formula & symmetry & case & expt. & theory & calculated band gap Eg [eV] \\
\hline
HfFePd6 & P4/mmm & -0.8% biaxial strain in the (001) plane & - & PBEsol & 0.00 \\
Lu2InSi2 & Immm & - & - & HSEsol+SOC & 0.00 \\
ordered PbSn0.5Si0.5Sb2 & I-4 & at 1.5 GPa & - & HSE06 & 0.00 \\
ordered In0.3Ga0.1Al0.6As0.6Sb0.4 & C2 & +2% uniaxial strain along [100], other dimensions held & - & HSE06 & 1.25 \\
ZrNi2Cu & I4/mmm & - & - & PBEsol & 0.00 \\
2H-ZnSe & - & started as wurtzite & band gap 2.83 eV (wurtzite) & PBEsol & 1.28 \\
CuZnP2O7 & C2/c & - & - & HSE06 & 3.59 \\
Mn2CoGe & F-43m & - & - & rSCAN & 0.00 \\
CrN & P63/mmc & - & - & LDA & 0.00 \\
Lu2AsTe & P63/mmc & on the lattice of Sc2AsTe & - & MS0 & 0.00 \\
C10H10O4Te2 & P-1 & at 0.5 GPa & - & GW (G0W0 from r2SCAN) & 4.53 \\
YFeIrSi2 & I-4m2 & +1% biaxial strain in the (001) plane & - & HSE06 & 0.00 \\
Sn5S2Te3 & R-3m & - & - & HSE06 & 0.00 \\
spinel Ni2GeO4 & - & +1.5% uniaxial strain along [110] & - & HSE06 & 3.84 \\
Hg2CdTe3 & I4/mmm & on the lattice of Hg2ZnTe3 & - & HSE06 & 0.00 \\
ordered Ga0.25In0.25Al0.5N & C2/m & +1.5% uniaxial strain along [001] & - & HSE06 & 3.36 \\